At the r2SCAN+rVV10 level, H2 adsorbed on a full inhibitor layer of aniline (bound by aniline + OH* → C6H6N* + H2O; 4.5 per nm²) on amorphous Al2O3 film surface with an areal OH density of 7.2/nm² (1.11 nm² supercell) (remark: one patch of a glass that a learned potential made; the slab has a lower form) shows a shortest H–C distance between the molecule and the surface (H in the molecule, C in the surface) of 2.60 Å and a Bader net charge of the adsorbate of -0.01 e.